r²SCAN+rVV10 predicts that tetragonal (P42/nmc) ZrO2 with Ga on 6.25% of the cation sites and compensating vacancies on 1.56% of the O sites (clamped to the polar phase's (001) plane at -1% biaxial strain, in its own lowest orientation, one quasi-random Zr30Ga2O63 cell) has a volume per cation of 33.13 Å³ and an average in-plane normal stress, (σ_1 + σ_2)/2, tension positive of -2.7 GPa.